Ge2H2Cl4 [P21/c]; DFT-LDA; conduction-band effective mass: 1.33 m_0
Cs2InBiBr6 [Fm-3m], +2% biaxial strain in the (001) plane, other dimensions held; GGA-PBEsol; conduction-band effective mass: 0.14 m_0
Sr2MgH6 [P-3m1], +1% uniaxial deformation along [11-20]; r²SCAN (remark: doubtful); conduction-band effective mass: 0.43 m_0
C6H2B2Cl2S4 [P-1], at 2 GPa; r2SCAN+D3(BJ) (remark: doubtful); conduction-band effective mass: 3.08 m_0